First-principles data

Calculations on the reaction O-Ni(dmamp)* + H2O → O-Ni(OH)* + Hdmamp (co-reactant's ligand exchange; following O-H* + Ni(dmamp)2 → O-Ni(dmamp)* + Hdmamp; the grafted Ni is bonded to one O and one OH of the surface; dmamp = 1-dimethylamino-2-methyl-2-propoxo) on hydroxylated α-cristobalite SiO2(101) with 4.9 single silanols per nm² (surface cell area 1.63 nm²) with rev-vdW-DF2//r²SCAN+rVV10 (remark: r2SCAN+rVV10 missed its lab check on barriers; a lower path may exist; a spin crossing wasn't calculated; the reference surface isn't in its lowest form; the reference surface relaxed to a lower form) yield an activation barrier (from the adsorbed state) of 0.38 eV, a reverse barrier (from the adsorbed products) of 0.14 eV and an overall barrier (largest rise from any state to a later one, desorption included) of 2.12 eV.